Computed values

[finite-field PBEsol] (OH + H)/Ge(100)-(2×1) with one pair on every dimer and all pairs oriented alike along the row, those unreacted Ge-H bonds that were held in place (3 per cell) around the step O-H* + MoO2Cl2 → O-MoO2Cl* + HCl, cell covering 1.3 square nanometres (remark: not checked against measurements; each bond is taken as a local mode): ΣI_IR of their stretches (before the step, E ∥ surface normal) = 56 km/mol
[r2SCAN] Mo3Si [Pm-3n, no. 223], substrate-free layer, 0.18 nm thick, parallel to the (100) plane, 1 atomic plane thick, symmetric Mo/Si-terminated slab, at 300 K, I ∥ the poorer-conducting in-plane <100> axis (remark: not checked against measurements; partly reconstructed from the ideal cut; magnetic here, unlike the bulk, perhaps spuriously; functionals differ widely on its moments; gapped, so only thermal carriers conduct and the value is very unsure): ballistic conductance divided by width (Gb/W) = 0.0323 G₀/nm, ballistic Landauer conductance per cross-sectional area G/A = 0.0136 ×10¹⁵ S/m², (G_bal/A)/(G_bal/A)_bulk = 0.0165, conductivity relative to bulk at the same constant relaxation time = 0.0045, percentage of ballistic conductance from the spin channel that dominates transport = 52 %
[r2SCAN+rVV10] antipolar orthorhombic (Pbca) HfO2 co-doped with 3.12 cat.% Sr and 6.25 cat.% Ta, σ = 0, single SQS configuration, Hf29Ta2SrO64: mean Bader charge on Ta atoms = 3.04 e, mean Bader charge on Hf atoms = 2.73 e, mean Bader charge on Sr atoms = 1.59 e, mean Bader charge on O atoms = -1.36 e
[HSE06 on r2SCAN geometries] amorphous In-Ga-Zn oxide (In:Ga:Zn = 3:1:1), Zn atom (bonded to 4 O at 1.87 to 2.06 Å), defect-free, quenched sample 5 (remark: such values missed their lab check; a learned potential made the glass): ⁶⁷Zn quadrupolar coupling constant C_Q = 30.2 MHz
[HSE06] V_O + 2H near the SiO2/4H-SiC(11-20) interface, 0.6 Å from interface 1 on the amorphous SiO2 side (remark: one site in one model; the passivant doesn't stay bonded at the defect): net spin moment, q = +4 = 0.00 μB
[RPBE//r2SCAN+rVV10] (101) face of α-cristobalite SiO2 carrying 4.9 OCH3 per nm², etch step (*O)3Si(OCH3) + HF(g) + HF(g) → (*O)2SiF(OCH3) + *OH + HF(g) (HF breaking the Si-O back bond, with a second HF as the proton's relay), computational cell spanning 1.63 nm² in the surface plane (remark: not checked against measurements): co-adsorption energy of the two reactant molecules (negative if bound) = -0.48 eV, ΔE (separated reactants → separated products) = 1.23 eV, ΔE on going from isolated reactants to isolated products at the preferred site among those tested = 0.22 eV, ΔE (separated reactants → adsorbed products) = 1.07 eV
[RPBE on rescaled r2SCAN geometries] VSi2 [P6222, no. 180], substrate-free layer, 1.48 nm thick, parallel to the (0001) plane, 7-layer slab: largest local magnetic moment on any atom = 1.17 μB, algebraically smallest magnetic moment on any atom (largest moment defined as positive) = -0.01 μB, Σμ_i over all atoms in the 21-atom cell = 2.78 μB
[ωB97M-V//r2SCAN+rVV10] adsorbate-free m-ZrO2(-111), reaction Zr(SCH3)4* + 4 H* (on O) → Zr vacancy holding 4 H + Zr(SCH3)4(g) at a top Zr atom (originally bonded to 6 O), simulation cell with a 1.33 nm² cross-section parallel to the surface (remark: not checked against measurements; a state may be metastable): energy to desorb the etch product = 5.41 eV
[r2SCAN] InP, Be incorporated on the In sublattice complexed with a P antisite on the In site, charge 0, Cs symmetry, local vibrational mode: the 5th highest of 13 found about its light atoms (remark: further local modes may be missing; may lie within the host's longitudinal optical band): fractional contribution of the defect's phosphorus atom to the kinetic energy of the mode = 0.43, proportion of the vibrational mode's kinetic energy localised on one phosphorus atom 2.31 Å from the defect's phosphorus = 0.14, proportion of the vibrational mode's kinetic energy localised on the phosphorus neighbour with the greater share among the 2 at 2.28 Å from the defect's phosphorus = 0.14, mode localisation by kinetic energy fraction on the more weakly participating of 2 P neighbours 2.28 Å from the defect's P = 0.13, displacement angle θ relative to ⟨111⟩ (defect P) = 18 degrees
[r2SCAN] non-crystalline In-Ga oxide of metal composition In:Ga = 1:5, O atom (bonded to 1 In and 2 Ga at 1.83 to 2.19 Å), no defects, quench #6 (remark: such values missed their lab check; a learned potential made the glass): ¹⁷O C_Q = 5.87 MHz, quadrupolar asymmetry = 0.26
[r2SCAN] HfC [Fm-3m, no. 225], F interstitial, host C forced off its site and replaced there by F, exposed to 1 bar F2 gas, compound formation suppressed (remark: not checked against measurements): base-10 logarithm of the solid solubility of fluorine at 100 °C in atoms per matrix atom = -5.3, base-10 logarithm of the solid solubility of fluorine at 400 °C in atoms per matrix atom = -4.3, base-10 logarithm of the solid solubility of fluorine at 800 °C in atoms per matrix atom = -3.8
[r2SCAN-D4//ωB97X-D3(BJ)] gas-phase abstraction Rh(MeCp)(chd) + H → Rh(cyclo[CH2CHCHCHCHCH])(MeCp) + H2, chd: 1,3-cyclohexadiene (remark: the same calculation in ωB97M-V missed its lab check on activation energies): enthalpy of the doublet transition state relative to the separated reactants at 298 K = -22.3 kJ mol⁻¹
[HSE06 on r2SCAN+rVV10 geometries] layered hexagonal (held flat) AlN with Li on 16.7% of the cation sites and Ta on 16.7% of the cation sites, stress-free, one quasi-random Al32Li8Ta8N48 cell (remark: not checked against measurements): VBM relative to wurtzite, aligned at the anions = -0.25 eV, conduction-band offset relative to the wurtzite phase, aligned at the anions = -0.06 eV
[r2SCAN] non-crystalline Ga-Zn oxide of metal composition Ga:Zn = 1:5, Zn atom (bonded to 4 O; 3.41 Å from the defect) at an O vacancy (charge +2; the missing O was bonded to 1 Ga and 3 Zn; nearest metals Zn at 2.3 Å, Zn at 2.4 Å, Zn at 2.5 Å, Ga at 3.1 Å and Zn at 3.4 Å) (remark: not checked against measurements; a learned potential made the glass; includes a lasting rearrangement of the glass; without the cell's charged background, about 0.2 eV higher per unit of positive charge; with the core hole its sign may differ): Zn 1s binding energy shift in the initial-state approximation, relative to the Zn mean in the pristine film = -0.29 eV, change in the atom's initial-state Zn 1s binding energy on introducing the defect = -0.13 eV
[r2SCAN+rVV10] HfO2(-111) (monoclinic, hydroxylated, terminal OH 2.3/nm², bridging OH 2.3/nm²), band of the Hf-O stretch of O bonded to C and Hf (mixed with the antisymmetric Hf-O stretch of O bonded to C and two Hf; one mode per cell) at the reacting site after the step O-H* + Hf(OMe)4 → O-Hf(OMe)3* + MeOH, cell covering 1.3 square nanometres (remark: the product may have lower forms): contrib. of named motion to band = 45 %
[HSE06 (partly with r2SCAN force constants) + T-matrix] MgO, Co incorporated on the Mg sublattice, charge q = 0, 2S = 3 (remark: not checked against measurements; leaves out scattering by the defect's spin or reorientation): f_res,min from the phonon scattering phase shifts, sharp or broad resonance = 5.5 THz